Calculated properties

Within DFT-HSE06, BaSr(SO3)2 (C2/c) is found to have a theoretical least direct gap of 5.99 eV and a theoretical band gap with spin-orbit coupling of 5.94 eV.

Within DFT-r2SCAN, monoclinic P5Sc (P21/m) is found to have a theoretical least direct gap of 0.86 eV.

elpasolite-type F6FeH8N2Na was studied in DFT-HSE06, where its theoretical least direct gap equals 5.25 eV.

Within DFT-HSE06, orthorhombic Ca3Se4Sn (Cmmm) is found to have a theoretical least direct gap of 2.41 eV, a theoretical band gap with spin-orbit coupling of 2.37 eV and a theoretical least direct gap with spin-orbit coupling of 2.37 eV.

Within r²SCAN+rVV10, Cs2RbCd2Br7 (I4/mmm) is found to have a theoretical least direct gap of 2.56 eV.

monoclinic Ba2BrI3 (C2/m) was studied in DFT-HSE06, where its theoretical least direct gap equals 4.92 eV, its theoretical band gap with spin-orbit coupling equals 4.56 eV and its theoretical least direct gap with spin-orbit coupling equals 4.65 eV.

Rb3SrHg2F9 (P-3m1) was studied in DFT-HSE06, where its theoretical least direct gap equals 3.94 eV, its theoretical band gap with spin-orbit coupling equals 3.82 eV and its theoretical least direct gap with spin-orbit coupling equals 3.82 eV.

Within DFT-r2SCAN, orthorhombic KNaO2Rb2 (Ibam) is found to have a theoretical least direct gap of 2.41 eV.

vanadocene (C10H10V) was studied in DFT-HSE06, where its theoretical least direct gap equals 3.81 eV.

Within DFT-HSE06, trigonal Br6RbSrU (P-31c) is found to have a theoretical least direct gap of 3.30 eV.

monoclinic F5RhZn (C2/c) was studied in DFT-HSE06, where its theoretical least direct gap equals 3.23 eV and its theoretical band gap with spin-orbit coupling equals 3.22 eV.

Within DFT-HSE06, tetragonal MnSiSr (P4/nmm) is found to have a theoretical least direct gap of 0.18 eV.